Formula; Space group; Functional; Remark; Energy of formation [eV per atom]
La6In2Al; P-62m, #189; GGA-PBEsol; -; -0.30
FeAlGe; P42/mmc; TM; doubtful: it includes the strain energy of another functional's geometry; -0.16